Calculated properties

Q: What does DFT-PBEsol give for neutral C in an interstitial position (C_i) in LaScNi10 intermetallic (Pmmm) (24 atoms per supercell)?
A: The electronic density of states near the Fermi level (within about 0.4 eV) is 1.122 states/eV per atom, the spin polarisation of the electronic states near the Fermi level is -13.37 %, the net magnetic moment of the simulation cell (spin only) is 2.763 μ_B and the highest spin moment of any atom is 0.254 μ_B.

Q: What does vdW-DF3-opt2 give for a substitutional Al impurity at the Ga site (AlGa) in Ti6Ga2P (titanium gallium phosphide) (P-62m) (1/6 substitution)?
A: The electronic density of states near the Fermi level (within about 0.4 eV) is 0.988 states/eV per atom.

Q: What does BEEF-vdW give for neutral O in an interstitial position (O_i) in TiTaW2 intermetallic (F-43m) (32 atoms per supercell)?
A: The electronic density of states near the Fermi level (within about 0.4 eV) is 0.972 states/eV per atom.

Q: What does DFT-r2SCAN give for a neutral Cr vacancy in Cr4AlTe8 (F-43m) (26-atom cell)?
A: The electronic density of states near the Fermi level (within about 0.4 eV) is 0.381 states/eV per atom, the spin polarisation of the electronic states near the Fermi level is 15.05 %, the net magnetic moment of the simulation cell (spin only) is 17.63 μ_B and the highest spin moment of any atom is 3.250 μ_B.

Task: estimate the DFT-HSE06 result for a substitutional Bi impurity at the Sn site (BiSn) in Nb4SnC2P (P-6m2) (1/4 substitution).
Answer: electronic density of states near the Fermi level (within about 0.4 eV) 0.364 states/eV per atom

Q: What does r2SCAN+rVV10 give for Sc3CoAl5 intermetallic (Amm2)?
A: The electronic density of states near the Fermi level (within about 0.4 eV) is 0.489 states/eV per atom.

Q: What does DFT (LDA) give for Ti4V2C3N3 (P4mm)?
A: The electronic density of states near the Fermi level (within about 0.4 eV) is 0.428 states/eV per atom.

Q: What does optB88-vdW give for neutral H in an interstitial position (H_i) in YSc2InN (yttrium scandium indium nitride) (P4/mmm) (30 atoms per supercell)?
A: The electronic density of states near the Fermi level (within about 0.4 eV) is 0.467 states/eV per atom.